DFT results

Compound	Symmetry	Case	Method	Lowest optical phonon at the zone centre (negative if imaginary) [cm⁻¹]
InTi<sub>3</sub>	P4/mmm	-	PBEsol	146.7
InYSc<sub>6</sub>O<sub>12</sub>	R-3	on the lattice of Sc6YGaO12	r2SCAN	107.5
Rb<sub>2</sub>TeBr<sub>4</sub>	I4/mmm	on the lattice of Rb2SeBr4	LDA	15.10
SnZnCs<sub>2</sub>Te<sub>4</sub>	I-42m	-	PET-OMat-S (machine-learned potential)	32.06